m-HfO2, Mg–Ta complex (Mg_Hf–Ta_Hf), lowest-energy structure taken separately for each charge; DFT-HSE06 (remark: the supercell may bias an open shell's anisotropy; not checked against measurements); linear strain dependence of the formation energy under in-plane biaxial tension on (001), defect charge -2, Fermi level pinned at the valence band edge: -21 meV/%; first derivative of the defect formation energy with respect to tensile strain, [100] uniaxial stress, q = -2, Fermi level pinned at the top of the valence band: -77 meV/%